Task: estimate the r2SCAN result for cubic ZrN (+3% axial strain along [111] at fixed cross-section).
Answer: in-plane ρλ product 7.087 10⁻¹⁶ Ω m², c-axis resistivity scaling figure of merit (ρ_0λ) 6.994 10⁻¹⁶ Ω m², E(ε) − E(0) 14.22 meV/atom and uniaxial stress (tension positive) 12.31 GPa